RPBE run on Ti-doped Cu Σ5 (210)[001] symmetric tilt grain boundary (fcc), area per solute atom of 0.86 nm² (remark: the same calculation in r2SCAN missed its lab check) finished: E_seg at the most favorable segregation site, relative to a substitutional site in bulk Cu (negative if bound) = -0.29 eV
PBEsol run on Si at the coincidence interface of Cu(111) with Ru(0001), one solute atom per 0.72 nm², matched at 13:12 surface cells, rotated by 16.1°, Ru strained by -2.7% and -2.7% (remark: not checked against measurements; an idealized interface, with no sites tried inside the Ru) finished: E_seg at the most favorable segregation site, relative to a substitutional site in bulk Cu (negative if bound) = -0.50 eV
r²SCAN run on Ta at the Cu(111)/3C-SiC(111) coincidence interface with Si-terminated SiC, substitution at the most compressed Cu site, coverage one solute per 0.72 nm², 13 and 9 surface cells matched, relative rotation 13.9°, SiC strained -1.4% and -1.4% (remark: not checked against measurements; an idealized interface, with no sites tried inside the SiC) finished: segregation energy relative to a substitutional site in bulk Cu (negative = favorable segregation) = -0.18 eV
r²SCAN run on Si at the Cu(111)/TaN(0001) coincidence interface with N-terminated WC-type TaN, Cu-site substitutional solute 0.8 Å off the interface plane, 1 solute per 0.66 nm², 4:3 surface-cell ratio, 30° in-plane rotation, TaN under -0.6% and -0.6% strain (remark: not checked against measurements; an idealized interface, with no sites tried inside the TaN) finished: segregation energy relative to a substitutional site in bulk Cu (negative = favorable segregation) = 0.00 eV
r²SCAN run on Mn segregant at the N-terminated Cu(111)/TiN(111) coincidence interface, one solute per 0.66 nm² of interface, lattice-matched at 4:3 surface cells with a 30° twist, mismatch strain of -2.4% and -2.4% taken up by TiN (remark: not checked against measurements; an idealized interface, with no sites tried inside the TiN) finished: E_seg at the most favorable segregation site, relative to a substitutional site in bulk Cu (negative if bound) = -0.72 eV
RPBE run on Ti segregant at the O-terminated Cu(111)/SiO2(0001) coincidence interface (SiO2 as α-quartz), one solute per 0.66 nm² of interface, lattice-matched at 4:1 surface cells with a 0° twist, mismatch strain of 2.8% and 2.8% taken up by SiO2 (remark: not checked against measurements; an idealized interface, with no sites tried inside the SiO2) finished: E_seg at the most favorable segregation site, relative to a substitutional site in bulk Cu (negative if bound) = -3.04 eV
r²SCAN run on phosphorus at the coincidence-lattice interface of copper (111) with the (0001) face of β-phase Si3N4, solute at the most stable interstitial site, one per 0.50 nm², 9:1 coincidence cell, 0° rotation, Si3N4 strained by -0.3% and -0.3% (remark: not checked against measurements; an idealized interface, with no sites tried inside the Si3N4) finished: segregation energy relative to a substitutional site in bulk Cu (negative = favorable segregation) = -0.06 eV